First-principles data

compound & system & functional & remark & G_rel of the 2nd TS (2 H transfers, T = 25 °C, zero at isolated reactants) [kJ/mol] \\
\hline
Si–N bond cleavage by HF together with H3O⁺ in the silicon nitride cluster model Si(NH2)2(OH)-NHSiH3 in aqueous solution & 3 additional explicit water molecules, 1 M preassociated etchant, associative pathway & LC-ωPBE-D3(BJ)/SMD//B3LYP-D4 & this method missed its lab check; in ωB97M-V/SMD it lies below a neighboring minimum, so is no barrier from that side & -55.5 \\